Computed values

## HgCu₂SiTe₂Se₂ (space group C2, #5), n-type carriers
r2SCAN+SOC results
remark: The undoped crystal's own electrons and holes change the coefficient by 10 μV/K or more up to 10¹⁸ per cm³ at 600 K and up to 10¹⁹ at 900 K, and the second set's often at heavier doping and lower temperature too. Those values hang on the gap, and on giving electrons and holes the same relaxation time. r2SCAN usually makes a gap too narrow. HSE06 gives these bands a gap of 0.76 eV
Seebeck coefficient at 300 K (doping 1e+18 per cm³): -184 μV/K
Seebeck coefficient at 300 K (doping 1e+19 per cm³): -119 μV/K
Seebeck coefficient at 300 K (doping 1e+20 per cm³): -56 μV/K

## BaMoO4 (space group P21/m), holes
HSE06+SOC results
Seebeck coefficient at 300 K (doping 1e+18 per cm³): 741 μV/K
Seebeck coefficient at 300 K (doping 1e+19 per cm³): 543 μV/K
Seebeck coefficient at 300 K (doping 1e+20 per cm³): 346 μV/K
Seebeck coefficient at 300 K (doping 1e+21 per cm³): 159 μV/K

## MgCsH₃ (space group R3̄m, #166), n-type carriers
HSE06+SOC results
Seebeck coefficient at 300 K (doping 1e+18 per cm³): -369 μV/K
Seebeck coefficient at 300 K (doping 1e+19 per cm³): -182 μV/K
Seebeck coefficient at 300 K (doping 1e+20 per cm³): -53 μV/K

## ScY₇O₁₂ (space group C2/c, #15), n-type carriers
r2SCAN+SOC results
Seebeck coefficient at 300 K (doping 1e+18 per cm³): -435 μV/K
Seebeck coefficient at 300 K (doping 1e+19 per cm³): -242 μV/K
Seebeck coefficient at 300 K (doping 1e+20 per cm³): -86 μV/K
Seebeck coefficient at 300 K (doping 1e+21 per cm³): -20 μV/K

## MoK₂O₄ (space group C2/m, #12), n-type carriers
r2SCAN+SOC results
Seebeck coefficient at 300 K (doping 1e+18 per cm³): -664 μV/K
Seebeck coefficient at 300 K (doping 1e+19 per cm³): -465 μV/K
Seebeck coefficient at 300 K (doping 1e+20 per cm³): -268 μV/K
Seebeck coefficient at 300 K (doping 1e+21 per cm³): -85 μV/K

## TaBiO₄ (space group Pnna, #52), n-type carriers
HSE06+SOC results
Seebeck coefficient at 300 K (doping 1e+18 per cm³): -582 μV/K
Seebeck coefficient at 300 K (doping 1e+19 per cm³): -384 μV/K
Seebeck coefficient at 300 K (doping 1e+20 per cm³): -198 μV/K
Seebeck coefficient at 300 K (doping 1e+21 per cm³): -70 μV/K

## Ta₂CdBa₃O₉ (space group P3̄m1, #164), p-type carriers
r2SCAN+SOC results
Seebeck coefficient at 300 K (doping 1e+18 per cm³): 709 μV/K
Seebeck coefficient at 300 K (doping 1e+19 per cm³): 512 μV/K
Seebeck coefficient at 300 K (doping 1e+20 per cm³): 323 μV/K
Seebeck coefficient at 300 K (doping 1e+21 per cm³): 161 μV/K

## tetragonal perovskite SrCsCl₃, p-type carriers
r2SCAN+SOC results
Seebeck coefficient at 300 K (doping 1e+18 per cm³): 715 μV/K
Seebeck coefficient at 300 K (doping 1e+19 per cm³): 517 μV/K
Seebeck coefficient at 300 K (doping 1e+20 per cm³): 324 μV/K
Seebeck coefficient at 300 K (doping 1e+21 per cm³): 157 μV/K

## AgCu2NbSe4 (space group P-42m), holes
HSE06+SOC results
Seebeck coefficient at 300 K (doping 1e+18 per cm³): 503 μV/K
Seebeck coefficient at 300 K (doping 1e+19 per cm³): 312 μV/K
Seebeck coefficient at 300 K (doping 1e+20 per cm³): 153 μV/K
Seebeck coefficient at 300 K (doping 1e+21 per cm³): 50 μV/K

## Sr3Ga2As4 (space group C2/c), holes
HSE06+SOC results
Seebeck coefficient at 300 K (doping 1e+18 per cm³): 354 μV/K
Seebeck coefficient at 300 K (doping 1e+19 per cm³): 172 μV/K
Seebeck coefficient at 300 K (doping 1e+20 per cm³): 56 μV/K

## C2H6BiN9OS (space group P-1), electrons
r2SCAN+SOC results
Seebeck coefficient at 300 K (doping 1e+18 per cm³): -692 μV/K
Seebeck coefficient at 300 K (doping 1e+19 per cm³): -493 μV/K
Seebeck coefficient at 300 K (doping 1e+20 per cm³): -294 μV/K
Seebeck coefficient at 300 K (doping 1e+21 per cm³): -89 μV/K

## BaMgSe2 (space group Cmcm), holes
HSE06+SOC results
Seebeck coefficient at 300 K (doping 1e+18 per cm³): 502 μV/K
Seebeck coefficient at 300 K (doping 1e+19 per cm³): 307 μV/K
Seebeck coefficient at 300 K (doping 1e+20 per cm³): 138 μV/K
Seebeck coefficient at 300 K (doping 1e+21 per cm³): 43 μV/K

## Al₃NaCs₂F₁₂ (space group R3̄m, #166), p-type carriers
HSE06+SOC results
remark: The holes are so heavy that they may hop rather than move in bands, which the calculation assumes
Seebeck coefficient at 300 K (doping 1e+18 per cm³): 829 μV/K
Seebeck coefficient at 300 K (doping 1e+19 per cm³): 630 μV/K
Seebeck coefficient at 300 K (doping 1e+20 per cm³): 432 μV/K
Seebeck coefficient at 300 K (doping 1e+21 per cm³): 232 μV/K

## Sr2InAlS5 (space group Cmc21), electrons
r2SCAN+SOC results
Seebeck coefficient at 300 K (doping 1e+18 per cm³): -390 μV/K
Seebeck coefficient at 300 K (doping 1e+19 per cm³): -205 μV/K
Seebeck coefficient at 300 K (doping 1e+20 per cm³): -108 μV/K
Seebeck coefficient at 300 K (doping 1e+21 per cm³): -50 μV/K

## TiZn₂F₈ (space group C2/m, #12), n-type carriers
HSE06+SOC results
remark: The electrons are so heavy that they may hop rather than move in bands, which the calculation assumes
Seebeck coefficient at 300 K (doping 1e+18 per cm³): -707 μV/K
Seebeck coefficient at 300 K (doping 1e+19 per cm³): -509 μV/K
Seebeck coefficient at 300 K (doping 1e+20 per cm³): -313 μV/K
Seebeck coefficient at 300 K (doping 1e+21 per cm³): -138 μV/K

## Ag2MgSnS4 (space group P-42m), holes
HSE06+SOC results
Seebeck coefficient at 300 K (doping 1e+18 per cm³): 587 μV/K
Seebeck coefficient at 300 K (doping 1e+19 per cm³): 390 μV/K
Seebeck coefficient at 300 K (doping 1e+20 per cm³): 203 μV/K
Seebeck coefficient at 300 K (doping 1e+21 per cm³): 82 μV/K